Computed values

1. Sr8Sb5Te (I-4), neutral Sr vacancy (site 2 of 2), 28-atom cell: GAM density of states within about 0.4 eV of the Fermi level 0.674 states/eV per atom
2. Ti3Ta2NbRu6 (P-3m1), W substituting for Ta, 1 in 8: r2SCAN+rVV10+SOC density of states within about 0.4 eV of the Fermi level 0.989 states/eV per atom
3. LaRu2Si2N (I4/mmm), (100) surface, 6.1 Å film: HSE06 density of states within about 0.2 eV of the Fermi level 0.308 states/eV per atom
4. monoclinic MgCdZnSe$_{3}$ (Cm), neutral zinc monovacancy (V$_{Zn}$), 36-atom cell, from the pure elements: AM05 (remark: doubtful: it includes the strain energy of another functional's geometry) formation energy 3.7 eV
5. cubic TaIrCu$_{4}$ (F$\bar{4}$3m): PBEsol density of states within about 0.4 eV of the Fermi level 0.358 states/eV per atom
6. orthorhombic MgRuGa (Amm2): PBEsol (remark: without LO-TO splitting) highest zone-center phonon frequency 365 cm-1
7. triclinic Ga$_{4}$Al$_{2}$PSb$_{3}$As$_{2}$ (P1): PET-OMat-S (machine-learned potential) volume 26 Å³/atom
8. tetragonal LaAu$_{2}$Zn$_{2}$ (I4/mmm), (100) facet, 8.2 Å film: WC work function 3.0 eV
9. beta-MgMoO4 (C2/m), Cr substituting for Mg (site 1 of 2), 1 in 4: PBEsol net spin moment of the cell 4 μB, largest spin moment on one atom 2.833 μB
10. rhombohedral Y$_{2}$Sc$_{2}$GaN$_{5}$ (R$\bar{3}$m), neutral yttrium monovacancy (V$_{Y}$), 30-atom cell: DD-RSH-CAM (remark: doubtful: the moment doesn't fit the electron count, so bands are partly filled on this k-mesh) calculated widest gap near the Fermi level 1.465 eV, calculated gap between filled and empty levels 0.000 eV, net spin moment of the cell 2.5 μB, largest spin moment on one atom 0.523 μB
11. SnSTe (I41md), I substituting for Te, 1 in 8: AM05 density of states within about 0.4 eV of the Fermi level 0.332 states/eV per atom
12. tetragonal ScRh$_{2}$Si (I4/mmm): r2SCAN lattice constant a 4.148 Å, lattice constant c 6.658 Å, density 8.085 g/cm³, mean distance to the nearest neighbour 2.659 Å, shortest distance between two atoms 2.659 Å
13. monoclinic GaAl$_{3}$P$_{2}$Sb$_{2}$ (Cm): TM volume 24 Å³/atom
14. orthorhombic TaPtGe (Pnma): LAK (remark: doubtful: it includes the strain energy of another functional's geometry) formation energy -0.4 eV/atom
15. tetragonal Nb$_{8}$Ir (I4/mmm), (100) facet, 19.4 Å film: MS1 (remark: doubtful: it includes the strain energy of another functional's geometry) surface energy 2.9 J/m2
16. monoclinic Au$_{6}$In$_{3}$Sb$_{2}$ (P2$_{1}$/c): PET-OMat-S (machine-learned potential) formation energy -0.1 eV/atom